Simulation summary

Pmn21-HfO2 (polar orthorhombic) as a freestanding (011) slab 5 cation layers thick, indexed on a 3.4 × 5.1 × 3.8 Å cell, with 2 × (O replaced by 2 F) on each face per 43 Å² cell, faces named by its polarization as cut by r2SCAN+rVV10 (remark: not checked against measurements; the film left that phase as it relaxed, and what it became depends on the search) -> interplanar spacing of cation planes 1 and 2, indexed from the surface the polarization points toward 3.089 Å, interplanar spacing of cation planes 2 and 3, indexed from the surface the polarization points toward 3.125 Å, interplanar spacing of cation planes 3 and 4, indexed from the surface the polarization points toward 3.125 Å, interplanar spacing of cation planes 4 and 5, indexed from the surface the polarization points toward 3.089 Å
clean In0.5Ga0.5As(110), surface Ga atom (bonded to 3 As, and to O of the adsorbate; 0.5 Å below the adsorbate-free surface's top heavy atom) beside intact adsorbed hexafluoroacetylacetone (enol), adsorbed at an areal density of 0.69/nm² by r2SCAN ΔSCF on r2SCAN+rVV10 geometries (remark: its lab check passed, but had no case like this; the alloy is an ordered stand-in) -> XPS chemical shift of Ga 2p3/2 from the substrate component -0.21 eV, Ga 2p3/2 initial-state shift vs. the substrate line -0.54 eV, final-state (screening) contribution to the Ga 2p3/2 binding energy shift from the substrate line 0.33 eV
the aqueous equilibrium [Y(H3SiO4)(H2O)7]²⁺ + H3SiO4⁻ ⇌ [Y(H3SiO4)2(H2O)6]⁺ + H2O, ligand, in any protonation state: silicate by ωB97M-V/SMD//B3LYP-D4 with no outer waters (remark: this method missed its lab check; the method's mean absolute error on like measurements is 9.3 log units) -> log K for binding at 25 °C 9.7, standard reaction Gibbs energy at 25 °C -55.6 kJ mol⁻¹
rock-salt magnesium monoxide, gold at the magnesium position (Au(Mg)), charge +2, spin 1/2, about D4h symmetry, nucleus: Au with 6 O at 2.02 to 2.21 Å, part of the defect and with the most spin by DD-PBE0 on HSE06 geometries -> net spin within the atom's Voronoi cell 0.391 electrons
single Re atom on free-standing ML 1H-MoS2 with a pair of nearest-neighbour vacant S columns by rev-vdW-DF2 on r2SCAN+rVV10 geometries (remark: the same calculation in r2SCAN+rVV10 missed its lab check) -> energy of the transition state for crossing the sheet, with the free atom as zero -4.15 eV
additional cobalt atom in the amorphous Si4O5N2 matrix, mean over the most stable site of each cell by r2SCAN (remark: not checked against measurements; a learned potential made the glass; charge or spin leaves the guest in some cells) -> (0/+1) thermodynamic transition level above the valence band edge 2.20 eV, acceptor ionization energy (−1/0) 3.30 eV
amorphous In-Ga-Zn oxide (In:Ga:Zn = 2:3:1), In atom (bonded to 5 O; 3.14 Å from the defect) at an O vacancy (charge 0; the missing O was bonded to 1 In and 2 Ga; nearest metals Ga at 1.6 Å, In at 1.7 Å, Ga at 2.2 Å, Zn at 2.9 Å and In at 3.1 Å) by r2SCAN (remark: such values missed their lab check, which had only other elements; a learned potential made the glass) -> C_Q (e²qQ/h) of ¹¹⁵In 141 MHz, electric field gradient asymmetry parameter 0.43
amorphous 5:1:6 indium-gallium-zinc oxide, In atom (bonded to 6 O; 3.73 Å from the defect) at an O vacancy (charge +2; the missing O was bonded to 3 In; nearest metals In at 2.1 Å, In at 2.3 Å, In at 2.4 Å, In at 3.0 Å and In at 3.2 Å) by r2SCAN (remark: not checked against measurements; a learned potential made the glass; without the cell's charged background, about 0.2 eV higher per unit of positive charge; with the core hole its sign may differ) -> In 1s binding energy shift without final-state effects, relative to the In average in the defect-free film 0.07 eV, In 1s binding energy shift without final-state effects, relative to the same atom in the absence of the defect 0.17 eV